Calculated properties

r²SCAN on r²SCAN+rVV10 geometries predicts that a C atom (bonded to 3 H and C; one of 3 alike) of intact adsorbed tBuOH on amorphous HfO2 with a surface OH density of 6.7 nm⁻² (coverage 0.84 per nm²) (remark: one small patch, and a learned potential made the glass) has an initial-state Bader charge of C (no core hole) of 0.02 e, a Bader charge on core-ionised C, counting the hole's positive charge of -1.11 e, a screening electrons gained by the adsorbate with the core hole (Bader count, which overstates charge transfer) of 0.09 and a range (max − min) of C 1s shifts over like atoms in the initial-state approximation of 0.44 eV.